When tetragonal CoRh₂Pt (I4̄m2) is calculated with GGA-PBEsol, the D(E) averaged from about 0.2 eV below to about 0.2 eV above EF is 1.376 states/eV per atom, the average band velocity magnitude at EF is 3.138 10⁵ m/s, the spin polarization near the Fermi level is -14.43 %, the G_Hill is 138.1 GPa, the polycrystalline Young's modulus (Hill) is 353.4 GPa and the C11 is 397.4 GPa. We ran r²SCAN+SOC on Ta6SeS (Pm-3) and found that its formation energy from the elements is 0.0 eV atom⁻¹. We ran GGA-PBEsol on tetragonal Al₂CS (P4̄m2) and found that its elastic-constant Debye temperature TD is 665.6 K. When Tl2SnCd2Te4 (C2/m) is calculated with r²SCAN, the hole conductivity effective mass (directional harmonic mean) is 0.314 m0.